Computed values

* α-cristobalite SiO2(101) with 4.9 NH2 per nm², etch step (*O)2SiF2 + HF(g) → (*O)SiF3 + *OH (HF breaking the Si-O back bond, with a neighbouring group of the surface as the proton's relay; once the site has reacted with 1 HF), 1.63 nm² cell: transition-state theory on HSE06-D3(BJ)//r2SCAN+rVV10 (remark: r2SCAN+rVV10 missed its lab check on barriers; the surface is metastable, as it has a lower form) log10 of the reaction rate per free site in s⁻¹ from the gas phase at 1 Torr and 25 °C -1.4, log10 of the reaction rate per free site in s⁻¹ from the gas phase at 1 Torr and 250 °C -0.1, log10 of the reaction rate per free site in s⁻¹ from the gas phase at 1 Torr and 600 °C 0.7, log10 k (k in s⁻¹, reaction from the adsorbed state, 25 °C) -0.9, log10 k (k in s⁻¹, reaction from the adsorbed state, 250 °C) 4.4, log10 k (k in s⁻¹, reaction from the adsorbed state, 600 °C) 7.3
* hydrogen-terminated Ge(001)-2×1 surface, reaction SiHCl3(g) + H* → SiHCl2* + HCl(g) (exchange with a surface group; the two bonds swap partners) at a surface Ge atom, 2.56 nm² cell: transition-state theory on r2SCAN+rVV10 (remark: not checked against measurements) log10 of the reaction rate per free site in s⁻¹ from the gas at 1 Torr and 300 °C -10.7, log10 of the reaction rate per free site in s⁻¹ from the gas at 1 Torr and 400 °C -8.8, log10 of the reaction rate per free site in s⁻¹ from the gas at 1 Torr and 500 °C -7.3, log10 of the surface reaction rate constant in s⁻¹, starting from the adsorbed state, at 300 °C -1.8, log10 of the surface reaction rate constant in s⁻¹, starting from the adsorbed state, at 400 °C 0.4, log10 of the surface reaction rate constant in s⁻¹, starting from the adsorbed state, at 500 °C 2.0